Computed values

r2SCAN+rVV10 predicts that AuBrCl (space group P2_1/c) has a DOS at the Fermi level (SOC included) of 0.25 per eV per atom.
r2SCAN with HSE06 band edges predicts that CuZnGaSe3 (space group Cm) has a p-type pinning level above the valence band edge of -0.07 eV and an EC − EF at the n-type dopability limit of 0.32 eV.
r2SCAN with HSE06 band edges gives S-site F (F_{S}) in CdZn4Se4S (space group Imm2) a 0–0 transition energy for hole capture starting from charge state -1 of 1.53 eV, a reorganisation energy λ for hole capture by a centre of charge -1 of 0.61 eV, a mean energy of the phonons coupled to hole capture by a centre of charge -1 of 18 meV, a Huang–Rhys factor S (lower bound, hole capture, q = -1) of 33.6, a crossing-point barrier for nonradiative multiphonon hole capture by the center in charge state -1 of 0.35 eV and a vertical emission energy for radiative hole capture by the -1 state of 0.92 eV.
DFT-r2SCAN predicts that a small electron polaron in MgGeN2 (space group Cm) (remark: no self-trapped carrier was found) has a trapping energy E_trap of 0.00 eV.
r2SCAN with HSE06 band edges gives antisite N on the Al sublattice (N_{Al}) in YAl7N8 (space group Cm) (site 4b at 0.25 0.26 0.51) (remark: further charges may be stable) an E(2-/3-) - E_VBM of 3.92 eV, an E_CBM - E(2-/3-) of 0.61 eV, an E(3-/4-) - E_VBM of 4.40 eV and an E_CBM - E(3-/4-) of 0.13 eV.
DFT-r2SCAN predicts that the Pt3In7 (111) surface (space group Im-3m) (top layer In, then Pt3In3) has a surface energy γ of 0.86 J/m².
DFT-r2SCAN gives the MnV5O12 (001) surface (space group C2) (top layer a half-occupied layer of O, then O and O and, on the other side, top layer a half-occupied layer of O, then O and MnV2O2) an average surface energy of 1.04 J/m² and an azimuthally averaged mean surface stress (tensile > 0) of 1.0 N/m.
DFT-r2SCAN predicts that Ta3Mo3N4 (space group P4mm) has a cell volume per atom of 11.6 Å³ per atom.
DFT-HSE06 predicts that Sn on Ca's site in Ca2SnO4 (space group Pbam) (remark: further charges may be stable) has an E(2+/0) - E_VBM of 3.27 eV and an E_CBM - E(2+/0) of 1.27 eV.
DFT-r2SCAN predicts that the SrRhSi2 (100) surface (space group P2_1/m) (top layer Sr, then Si) has a mean in-plane tensile surface stress of 1.1 N/m.
r2SCAN+rVV10 predicts that the C9H6CoN6O2 (100) surface (space group C2/m) (top layer N, then N, from the bulk band edges) has a CBM depth below vacuum of 3.75 eV.
DFT-r2SCAN predicts that the Zr5C4N (10-11) surface (space group R-3m) (top layer a half-occupied layer of Zr, then C, Zr, C, Zr, C, Zr and C) has an electron work function of 3.39 eV.
DFT-r2SCAN gives the Ca3IrO6 (11-20) surface (space group R-3) (top layer a half-occupied layer of O, then Ca, 2 O, Ca, 2 O, 2 Ir, 2 O, Ca, 2 O, Ca, 2 O and 2 Ca and, on the other side, top layer a half-occupied layer of O, then 2 Ca, 2 O and Ca) an average surface energy of 1.08 J/m², an energy of occupied surface states above the valence band maximum of 0.49 eV and an azimuthally averaged mean surface stress (tensile > 0) of 0.3 N/m.
r2SCAN with HSE06 band edges gives Ga-site Mg (Mg_{Ga}) in ZnGa3ON3 (space group P1) (site 1a at 0.15 0.32 0.76, in equilibrium with the phases into which the crystal would decompose) (remark: further charges may be stable) a defect formation energy at the valence band maximum (q = 0) of 3.32 eV and a defect formation energy at the valence band maximum (q = -1) of 3.69 eV.
DFT-r2SCAN gives the SrCu2GeS4 (01-12) surface (space group P3_221) (top layer S, then CuS) a calculated surface band gap of 1.53 eV.
DFT-r2SCAN predicts that the Ba3Sr4O7 (001) surface (space group Immm) (top layer a half-occupied layer of BaO, then SrO, from the bulk band edges) has a valence band maximum below the vacuum level of 3.12 eV.
DFT-r2SCAN predicts that the (0001) surface of Co3In2S2 (space group R-3m) (ending in half a plane of In over S) has a surface energy γ of 0.79 J/m².
r2SCAN+rVV10 predicts that a random solid solution of WxSn1−xS2 (x = 0.641) (space group R3m) (remark: The semilocal gap was 0.05 eV narrower at other k-points than at the end members' valleys, so the gap is too wide by about that) has a heat of mixing of 172.8 meV atom⁻¹, an interaction parameter of mixing Ω_mix of 2.253 eV per shared site, a mass density of 6.19 g/cm^3 and a volume in excess of the Vegard's law prediction of 2.1 %.
DFT-r2SCAN predicts that the ZnF2 (010) surface (space group Pbcn) (top layer 2 F, then Zn) has a surface energy γ of 0.65 J/m².
DFT-r2SCAN predicts that the (001) surface of BaSrAg2 (space group Amm2) (ending in Ba over Ag) has an electron work function of 2.16 eV.
DFT-r2SCAN gives a neutral Ga vacancy in CaGa (space group Cmcm) (Ga-rich) an E_form of 1.63 eV.
r2SCAN with HSE06 band edges gives S-site F (F_{S}) in Mg2ZnSeS2 (space group Cmc2_1) (remark: further charges may be stable) an E(+/-) - E_VBM of 2.92 eV and an E_CBM - E(+/-) of 0.89 eV.
r2SCAN with HSE06 band edges gives Ba-site K (K_{Ba}) in Ba2NdSbO6 (space group R-3) (in the growth that favours it most) a formation energy for EF in the middle of the band gap of -0.84 eV.
DFT-r2SCAN gives the Pt2ZrIn (111) surface (space group Fm-3m) (top layer a half-occupied layer of In, then Pt) a surface energy γ of 1.30 J/m².